We ran r2SCAN on La₂YTaO₇ [Cmcm, No. 63] and found that its average La Bader charge is 2.15 e, its average Y Bader charge is 2.28 e, its average Ta Bader charge is 3.03 e and its average O Bader charge is -1.37 e.
When Cs₃AuCl [P2₁/m, No. 11] is calculated with r²SCAN+rVV10, the average Cs Bader charge is 0.65 e, the average Au Bader charge is -0.95 e and the average Cl Bader charge is -0.87 e.
When Sb₁₆S₃ [R-3m, No. 166] is calculated with r²SCAN+rVV10, the average Sb Bader charge is 0.16 e and the average S Bader charge is -0.85 e.
We ran r2SCAN on Ba₆Sr₂Pt [Fm-3m, No. 225] and found that its average Ba Bader charge is 0.63 e, its average Sr Bader charge is -0.81 e and its average Pt Bader charge is -2.04 e.